Within ωB97X-D3(BJ), the gas-phase abstraction SiH3N(CH3)2 + NH2 → SiH3N(CH2)(CH3) + NH3 is found to have a newly formed N–H bond distance in product 2 of 1.01 Å, a Mayer bond order of the new N-H bond in the second product of 1.00 and a q(N) (Hirshfeld, second product) of -0.33 e.
the gas-phase oxidative addition Ir(acac)(CO)2 + NH3 → IrH(acac)(NH2)(CO)2 (acac: acetylacetonate) was studied in ωB97X-D3(BJ), where its product N-H distance for the bond that was broken equals 2.57 Å, its product Mayer bond order for the broken nitrogen–hydrogen bond equals 0.00 and its product Mayer bond order for the newly created Ir–N bond equals 0.85.